Computed values

The Cu–Ba complex (Cuᵢ–Ba(Hf)) in monoclinic HfO₂ in P2₁/c (charge 0, spin 1/2, about C1 symmetry, nucleus: Hf with 7 O at 2.06 to 2.22 Å and 1 Cu at 2.55 Å, 2.55 Å from the atom with the most spin) was studied in r2SCAN on HSE06 geometries (remark: hardly checked against measurements for such a metal; the isotropic part lacks core polarization), where its ¹⁷⁷Hf Fermi contact hyperfine interaction equals -6.15 MHz and its ¹⁷⁷Hf anisotropic hyperfine parameter b (A∥ = a + 2b) equals -0.31 MHz.